Computed values

* CaCuAl in Pnma: DFT-r2SCAN modulus of elasticity in shear 33.8 GPa, Young's modulus E 85.7 GPa, Poisson's ratio 0.27, density 3.67 g cm⁻³, bulk modulus under hydrostatic loading 61.3 GPa, universal elastic anisotropy index 0.80
* Na2Ni2B12O21 in C2/c: r2SCAN+U modulus of elasticity in shear 44.4 GPa, Young's modulus E 108 GPa, Poisson's ratio 0.21, density 2.88 g cm⁻³, bulk modulus under hydrostatic loading 61.2 GPa, universal elastic anisotropy index 1.4
* Tb2Te3 in Fddd: r2SCAN+rVV10 modulus of elasticity in shear 23.5 GPa, Young's modulus E 57.9 GPa, Poisson's ratio 0.23, density 6.70 g cm⁻³, bulk modulus under hydrostatic loading 35.7 GPa, universal elastic anisotropy index 0.37
* Sc2Mg3Ru in P4/mmm: DFT-r2SCAN modulus of elasticity in shear 36.9 GPa, Young's modulus E 91.8 GPa, Poisson's ratio 0.25, density 3.49 g cm⁻³, bulk modulus under hydrostatic loading 56.1 GPa, universal elastic anisotropy index 1.9
* IrZn2 in P4/mmm: DFT-r2SCAN modulus of elasticity in shear 60.4 GPa, Young's modulus E 159 GPa, Poisson's ratio 0.31, density 10.7 g cm⁻³, bulk modulus under hydrostatic loading 138 GPa, universal elastic anisotropy index 3.1
* NdZnTl in P63/mmc: DFT-r2SCAN modulus of elasticity in shear 46.8 GPa, Young's modulus E 113 GPa, Poisson's ratio 0.21, density 9.28 g cm⁻³, bulk modulus under hydrostatic loading 63.3 GPa, universal elastic anisotropy index 0.37
* Ba2CaPtO6 in Fm-3m: DFT-r2SCAN modulus of elasticity in shear 63.9 GPa, Young's modulus E 163 GPa, Poisson's ratio 0.27, density 6.86 g cm⁻³, bulk modulus under hydrostatic loading 121 GPa, universal elastic anisotropy index 0.42
* CrFe2Ir in I-4m2: DFT-r2SCAN modulus of elasticity in shear 80.2 GPa, Young's modulus E 209 GPa, Poisson's ratio 0.30, density 11.4 g cm⁻³, bulk modulus under hydrostatic loading 178 GPa, universal elastic anisotropy index 1.3